Calculated properties

Compound; Theory; Remark; Result
BiGaO3(001) (Pcca) on lutetium nitride (100) (Fm-3m); r2SCAN+rVV10; -; "work of separation 0.928 J/m²; shortest distance across 2.15 Å; interface dipole 1.07 eV"
P4/mmm CoPt(101) on Fm-3m PbPo(111); r2SCAN+rVV10; this method failed a lab check: work of separation; work of separation 1.23 J/m²
scandium(III) selenide (001) (Fddd) on calcium telluride (100) (Fm-3m); r2SCAN+rVV10; -; "work of separation 0.495 J/m²; shortest distance across 2.89 Å; interface dipole 0.717 eV"
R-3m PtTe(0001) on P63/mmc La(0001); r2SCAN+rVV10; -; "work of separation 2.07 J/m²; shortest distance across 3.09 Å; contact potential 1.40 eV"
YPt3(110) (Pm-3m) on zinc selenide (110) (F-43m); r2SCAN+rVV10; this method failed a lab check: work of separation; work of separation 2.15 J/m²
aluminum arsenide (100) (F-43m) on strontium stannate (010) (Pnma), coincidence cell 2; r2SCAN+rVV10; -; "work of separation 2.20 J/m²; shortest distance across 1.84 Å; interface dipole 1.62 eV"
molybdenum phosphide (0001) (P-6m2) on zirconium(IV) nitride (100) (Pnma); r2SCAN+rVV10; this method failed a lab check: work of separation; work of separation 3.26 J/m²
Bi4Se3(0001) (R-3m) on aluminum(111) (Fm-3m); r2SCAN+rVV10; -; "work of separation 0.627 J/m²; shortest distance across 2.95 Å; contact potential 0.347 eV"
F-43m AlAs(110) on I4mm BaSrTi2O6(100) [perovskite (110)]; r2SCAN+rVV10; -; "work of separation 1.61 J/m²; shortest distance across 1.81 Å; interface dipole 1.87 eV"
yttrium oxyfluoride (0001) (R-3m) on strontium titanate (100) (Pm-3m); r2SCAN+rVV10; -; "work of separation 0.576 J/m²; shortest distance across 2.08 Å; interface dipole -0.170 eV"
indium nitride (11-20) (P63mc) on gallium arsenide (110) (F-43m); r2SCAN+rVV10; -; "work of separation 1.09 J/m²; shortest distance across 1.93 Å; interface dipole -0.167 eV"
Ba3As2O8(01-12) (R-3m) on copper indium sulfide (110) (I-42d); r2SCAN+rVV10; -; "work of separation 0.829 J/m²; shortest distance across 2.16 Å; interface dipole -2.00 eV"
I4/mmm SnF4(001) on Pm-3m CsCl(100); r2SCAN+rVV10; -; "work of separation 0.275 J/m²; shortest distance across 2.98 Å; interface dipole 0.101 eV"
I4/mcm Nb5Si3(101) on Fm-3m Pd(111); r2SCAN+rVV10; -; "work of separation 4.59 J/m²; shortest distance across 2.38 Å; contact potential -1.43 eV"
P4/mmm MnIr(101) on P4/mmm MnPt(101); r2SCAN+rVV10; -; "work of separation 4.38 J/m²; shortest distance across 2.66 Å; contact potential -0.150 eV"
holmium arsenide (100) (Fm-3m) on calcium carbonate (10-14) (R-3c); r2SCAN+rVV10; this method failed a lab check: work of separation; work of separation 0.707 J/m²